DFT results

r2SCAN+rVV10 with HSE06 band edges gives a Li dopant on a Ca site in SrCa2P2 [P-3m1, trigonal] (growth conditions giving the lowest defect formation energy) a formation energy with Fermi level at valence band top (charge +3) of 1.29 eV, a formation energy with Fermi level at valence band top (charge +2) of 1.79 eV, a formation energy with Fermi level at valence band top (charge +1) of 2.16 eV, a formation energy with Fermi level at valence band top (charge 0) of 1.47 eV and a formation energy with Fermi level at valence band top (charge -1) of 1.92 eV.
r2SCAN+rVV10 with HSE06 band edges gives a Sb dopant on a Ge site in ZnInGeAs3 [Cm, monoclinic] (growth conditions giving the lowest defect formation energy) a formation energy with Fermi level at valence band top (charge +1) of 0.27 eV and a formation energy with Fermi level at valence band top (charge 0) of 0.57 eV.